First-principles data

AuScSnSeS₂ (Cmcm, orthorhombic) by DFT-r2SCAN -> density of states effective mass for electrons 1.5 m_e, conduction-band effective DOS at room temperature 4.7e+19 cm^-3, energy separation to the next conduction band 0.00 eV, m_h 0.39 m_e, density-of-states mass m_d* for holes 0.71 m_e, VB effective density of states at room temperature 1.5e+19 cm^-3
Y₃AgGeS₇ (P6₃, hexagonal) by DFT-r2SCAN -> density of states effective mass for electrons 1.8 m_e, conduction-band effective DOS at room temperature 5.9e+19 cm^-3, energy separation to the next conduction band 0.29 eV, m_h 0.99 m_e, density-of-states mass m_d* for holes 1.7 m_e, VB effective density of states at room temperature 5.4e+19 cm^-3
CdGa2Te2Se2 (C2) by r2SCAN+rVV10 -> density of states effective mass for electrons 0.25 m_e, conduction-band effective DOS at room temperature 3.2e+18 cm^-3, energy separation to the next conduction band 0.71 eV, m_h 0.40 m_e, density-of-states mass m_d* for holes 0.64 m_e, VB effective density of states at room temperature 1.3e+19 cm^-3
Pr₂O₂(CN₂) (P-3m1, trigonal) by DFT-r2SCAN -> density of states effective mass for electrons 2.1 m_e, conduction-band effective DOS at room temperature 7.5e+19 cm^-3, energy separation to the next conduction band 1.04 eV, m_h 3.0 m_e, density-of-states mass m_d* for holes 7.2 m_e, VB effective density of states at room temperature 4.9e+20 cm^-3
Pb₂SBr₂ (Cmcm, orthorhombic) by r2SCAN+rVV10 -> density of states effective mass for electrons 0.62 m_e, conduction-band effective DOS at room temperature 1.2e+19 cm^-3, energy separation to the next conduction band 0.08 eV, m_h 1.0 m_e, density-of-states mass m_d* for holes 2.2 m_e, VB effective density of states at room temperature 8e+19 cm^-3
NaVTeO5 (P21/c) by DFT-r2SCAN -> density of states effective mass for electrons 6.9 m_e, conduction-band effective DOS at room temperature 4.5e+20 cm^-3, energy separation to the next conduction band 0.00 eV, m_h 3.5 m_e, density-of-states mass m_d* for holes 5.4 m_e, VB effective density of states at room temperature 3.1e+20 cm^-3
CsKCeS₃ (C2/c, monoclinic) by r2SCAN+rVV10 -> density of states effective mass for electrons 32 m_e, conduction-band effective DOS at room temperature 4.5e+21 cm^-3, energy separation to the next conduction band 0.00 eV, m_h 2.6 m_e, density-of-states mass m_d* for holes 3.7 m_e, VB effective density of states at room temperature 1.8e+20 cm^-3
Li₁₀N₃At (P-6m2, hexagonal) by DFT-r2SCAN -> density of states effective mass for electrons 0.55 m_e, conduction-band effective DOS at room temperature 1e+19 cm^-3, energy separation to the next conduction band 1.27 eV, m_h 1.9 m_e, density-of-states mass m_d* for holes 2.7 m_e, VB effective density of states at room temperature 1.1e+20 cm^-3